With r2SCAN, we obtain for LaNiRuAs2 [P4/nmm] a states at the Fermi level of 0.67 per eV per atom.
With r2SCAN, we obtain for CaScNi10 [Pmmm] a states at the Fermi level of 0.76 per eV per atom.
With r2SCAN, we obtain for Ni8GaAs2 [C2/m] a states at the Fermi level of 0.68 per eV per atom.
With r2SCAN, we obtain for HfCuAl [Amm2] a states at the Fermi level of 0.55 per eV per atom.